Q: What does r²SCAN on r²SCAN+rVV10 geometries give for a C atom (in CO; bonded to O, and to 3 W of the surface) of the adsorbed product of the step Ni(CO)4 → Ni(CO)3* + CO* on bare W(110) (coverage 0.88 per nm²) (remark: the product may have lower forms)?
A: The Bader effective charge of carbon in the ground state is 0.11 e, the QTAIM charge of C in the presence of the core hole, including the hole's charge is -0.52 e and the Bader electrons gained by the adsorbate upon core-hole creation (overestimates the charge transfer) is 1.10.

Task: estimate the r²SCAN on r²SCAN+rVV10 geometries result for a C atom (in C4H10AlO; bonded to 3 H and Al) of the adsorbed product of the step O-H* + AlMe2(OiPr) → O-AlMe(OiPr)* + CH4 on am-SiO$_2$ with a surface OH concentration of 4.1 per nm² (surface concentration Γ = 0.69 nm⁻²) (remark: one small patch, and a learned potential made the glass; the surface is metastable, as it has a lower form; the product may have lower forms).
Answer: Bader effective charge of carbon in the ground state -0.76 e, QTAIM charge of C in the presence of the core hole, including the hole's charge -1.38 e and Bader electrons gained by the adsorbate upon core-hole creation (overestimates the charge transfer) 0.08

Q: What does r²SCAN on r²SCAN+rVV10 geometries give for a C atom (in C2H6In; bonded to 3 H and In, and to Al of the surface) of reacted InMe3 (split into C2H6In (on Al and F) and CH3 (on Al)) on AlN(0001) surface with three F atoms per four surface Al atoms (surface concentration Γ = 1.00 nm⁻²) (remark: the slab has an unscreened polarization field; other products may be lower)?
A: The Bader effective charge of carbon in the ground state is -0.60 e, the QTAIM charge of C in the presence of the core hole, including the hole's charge is -1.34 e and the Bader electrons gained by the adsorbate upon core-hole creation (overestimates the charge transfer) is 0.16.

Task: estimate the r²SCAN on r²SCAN+rVV10 geometries result for a C atom (in C5CrO5; bonded to O and Cr; one of 5 alike) of the adsorbed product of the step Cr(CO)6 → Cr(CO)5* + CO on Si$_3$N$_4$(0001) (β phase, NH$_2$: 6.0 nm⁻², NH: 6.0 nm⁻²) (surface concentration Γ = 0.67 nm⁻²) (remark: the product may have lower forms; less sure, as electrons probably drifted into a level that the hole pulls down).
Answer: QTAIM charge of C in the presence of the core hole, including the hole's charge 0.34 e and Bader electrons gained by the adsorbate upon core-hole creation (overestimates the charge transfer) 0.15